First-principles data

Crystal; Space group; System; Method; Computed band gap [eV]
ordered Ti2Al0.5Ga0.5O; P-3m1; (2,2) superlattice; PBEsol+DMFT; 0.00